Calculated properties

TaWTe (space group P4/nmm, #129) was studied in r²SCAN+rVV10, where its magnetization M equals 0.00 μB/atom.

wurtsalt ZnZrN2 was studied in HSE06, where its magnetization M equals 0.00 μB/atom.

Li2FeH7 (space group Fmm2, #42) was studied in r²SCAN, where its magnetization M equals 0.00 μB/atom.

Within r²SCAN, orthorhombic perovskite NdScO3 (remark: 4f moments left out) is found to have a magnetization M of 0.00 μB/atom.